First-principles data

## 4H-SiC (space group P63mc), neutral C vacancy, site 2a at 0 0 0.19, C-rich
r2SCAN meta-GGA results
net magnetic moment change Δμ: 0.0 μB